Calculated properties

1. Ni₂SSe (R3̄m): MACE-MPA-0 (machine-learned potential) energy of formation -0.17 eV/atom
2. CGeSiSn (P3m1): rev-vdW-DF2 energy of formation 0.38 eV/atom
3. CuZrWO6 (P42nm): DFT (PBEsol) energy of formation -2.18 eV/atom
4. Sc3FeSi2 (Pnma): DFT (PBE) energy of formation -0.63 eV/atom
5. AlHf₄N₃ (P6₃/mmc): DFT (PBE) (remark: doubtful: it includes the strain energy of another functional's geometry) energy of formation -1.53 eV/atom
6. Se₄TiZr (P4̄m2): MACE-MPA-0 (machine-learned potential) energy of formation -0.89 eV/atom
7. AlGa₂S₆Sc (R3): r2SCAN meta-GGA (remark: doubtful: it includes the strain energy of another functional's geometry) energy of formation -1.13 eV/atom
8. BaHfS₃ (P4mm): DFT (PBE) energy of formation -1.83 eV/atom
9. HfO₆Sr₂Ti (I4/m): DFT (PBE) energy of formation -3.21 eV/atom
10. NbTa2MoC4 (Cmm2): DFT-LDA energy of formation -0.28 eV/atom
11. AsCl₂KSr₂ (P6̄m2): DFT (PBEsol) energy of formation -1.69 eV/atom
12. Hf3Co4Ni2Si6 (F222): SevenNet-0 (machine-learned potential) energy of formation -0.79 eV/atom